When tetragonal Al₅P₄As (#119) is calculated with TASK, the hole mass (harmonic mean over directions) is 0.382 m_e.